Simulation summary

Calculations on LiPaO3 in R3c, #161 with r²SCAN yield a crystal density of 7.19 g/cc, a signed distance to the hull of all other phases (positive above) of 11 meV per atom and a cohesive energy of the solid of 6.63 eV atom⁻¹. With r²SCAN+rVV10, we obtain for PbFCl-type strontium bromide fluoride a crystal density of 4.81 g/cc, a signed distance to the hull of all other phases (positive above) of -76 meV per atom and a cohesive energy of the solid of 4.87 eV atom⁻¹. Calculations on CuMn2GaTe4 in I-42m with r²SCAN+rVV10 yield a crystal density of 5.45 g/cc, a signed distance to the hull of all other phases (positive above) of 24 meV per atom and a cohesive energy of the solid of 3.43 eV atom⁻¹. With r²SCAN, we obtain for CuScW2O8 in P1, #1 a crystal density of 7.06 g/cc and a cohesive energy of the solid of 6.27 eV atom⁻¹.